DFT results

| Crystal | Symmetry | Theory | Remark | Formation energy [eV/atom] |
|---|---|---|---|---|
| hexagonal CuMoNi | P6̄m2 | DFT (r2SCAN) | - | 0.07 |
| monoclinic SbScSeTe₂ | C2/m | rVV10 | - | -0.79 |
| RbSc2F7 | Cmmm | SevenNet-l3i5 (machine-learned potential) | - | -3.81 |
| tetragonal CoHfScZn | P4mm | hybrid DFT (HSE06) | doubtful: it includes the strain energy of another functional's geometry | -0.43 |